Simulation summary

[HSE06 hybrid DFT] Sn2GeTeSe3 in P1, P1 ordering, 42% unlike pairs (remark: doubtful: it includes the strain energy of another functional's geometry): heat of formation = -0.22 eV per atom
[PET-MAD-S 1.6+D3(BJ) (machine-learned potential)] Zr2TiS3Se3 in R3: bulk elastic modulus = 37 GPa
[DFT (PBEsol)] Cs3PSeS2 in Cc: heat of formation = -0.95 eV per atom
[N12] Pb4SnS3Se2 in I4/mmm (remark: doubtful: the gap is so narrow that the bands may be inverted): direction-averaged hole mass mh (harmonic mean) = 0.134 m_0
[r²SCAN+SOC] Fe6GaTl in P4/mmm: DOS within ~0.2 eV of EF = 0.577 states/eV per atom, maximum local spin moment = 2.742 μB, magnitude of the largest atomic orbital magnetic moment = 0.064 μB
[DFT (PBEsol)] BaCaCu8P4 in C2/m, +0.75% biaxial strain in the (100) plane: cell volume per atom = 15.9 Å³/atom
[SevenNet-l3i5 (machine-learned potential)] Lu6O3N2 in C2/m: bulk elastic modulus = 130 GPa
[N12] PbCd2S3 in P3m1 (remark: doubtful): conduction-band effective mass = 0.85 m_0
[DFT (PBEsol)] ordered Zr0.5Ti2.5O4 in Cmmm: heat of formation = -2.93 eV per atom
[r2SCAN meta-GGA] BeZnGe2N4 in I-4: cell volume per atom = 10.3 Å³/atom
[SevenNet-0+D3(BJ) (machine-learned potential)] C6Cl8O4 in P-1 (remark: doubtful: it relaxed to a cell whose proportions differ from the given one's by over 8%): heat of formation = -0.51 eV per atom
[B1WC] BaMgAg2Nb2O8 in P-3, on the lattice of BaMgAg2As2O8: calculated minimum direct band gap = 4.417 eV
[r2SCAN meta-GGA] Li2AlGaTe4 in Pc: conduction-band effective mass = 0.52 m_0
[r2SCAN meta-GGA] La6LuSe8 in Fm-3m: wavenumber of the lowest-lying optical phonon at the Brillouin zone centre (negative if imaginary) = 65.96 cm⁻¹
[r2SCAN meta-GGA] Co2Ag2Cu3 in I4mm: net spin moment = 0.52 μ_B/atom
[DD-r²SCANH] Na2PdF3Cl in Amm2: calculated VBM–CBM gap = 4.03 eV